Computed values

1. FeRh3Al2 [P4/mmm]: r2SCAN single-crystal elastic constant C11 333 GPa, single-crystal elastic constant C12 146 GPa, single-crystal elastic constant C13 166 GPa, single-crystal elastic constant C33 321 GPa, single-crystal elastic constant C44 123 GPa, single-crystal elastic constant C66 125 GPa
2. Mn5Ti3P4 [Pm]: r2SCAN 3d-projected local density of states at the Fermi level per eV per titanium atom 0.73, 3d-projected local density of states at the Fermi level per eV per manganese atom 0.63, 3p-projected local density of states at the Fermi level per eV per phosphorus atom 0.10
3. Fe4AuAl5 [P4/mmm]: r2SCAN DOS at EF with SOC 0.41 per eV per atom
4. VRu3Si [Cmcm]: r2SCAN real permittivity ε′ at 633 nm 13, dielectric loss factor ε″ at 633 nm wavelength 38
5. BiCa3P [Pm-3m]: r2SCAN+rVV10 Ca–P nearest-neighbor distance 2.69 angstrom, Ca–Bi nearest-neighbor distance 3.81 angstrom
6. CuCl [Pa-3]: r2SCAN shifted to the HSE06 gap n∞ 2.20, optical permittivity ε_opt 4.83, n(589 nm) 2.33, absorption threshold for vertical transitions at α = 1 μm⁻¹ 2.23 eV, calculated absorption onset energy minus bandgap 0.05 eV, absorption threshold for vertical transitions at α = 10 μm⁻¹ 4.11 eV; vs expt.: CuCl (F-43m): refractive index = 1.93 (at 589 nm, 298 K), electronic permittivity = 3.7
7. NH4PbI3 [Pnma]: r2SCAN r2SCAN gap without SOC 2.80 eV
8. TiCr2Te6 [C2/m]: r2SCAN+rVV10 Cr–Te nearest-neighbor distance 2.70 angstrom, Ti–Te nearest-neighbor distance 2.76 angstrom
9. Zn4Cu3MgLa2 [P-4m2]: r2SCAN electric field gradient Vzz at La 3.96 ×10²¹ V/m², asymmetry parameter η of the La EFG tensor 0.51, size of the La NMR quadrupolar coupling CQ 19.7 MHz, highest zero-field quadrupole resonance frequency of the La nuclei 4.11 MHz, electric field gradient Vzz at Mg -0.97 ×10²¹ V/m², asymmetry parameter η of the Mg EFG tensor 0.00
10. AlTlFr2H6 [Fm-3m]: r2SCAN electron effective mass mn* (density of states) 1.6 m_0, conduction band effective density of states Nc at 300 K 5.3e+19 cm^-3, energy of the next conduction band above the lowest one 1.97 eV, hole effective mass mh* 0.43 m_0, valence-band density-of-states effective mass 1.3 m_0, hole effective density of states (Nv) at 300 K 3.7e+19 cm^-3
11. Mn9Nb2Ta [R-3m]: r2SCAN nearest-neighbour Mn–Mn distance 2.41 angstrom, Nb–Mn nearest-neighbor distance 2.82 angstrom, Ta–Mn nearest-neighbor distance 2.87 angstrom
12. Cs3LiPu2Se6 [C2/m]: HSE06 calculated Eg^dir 1.28 eV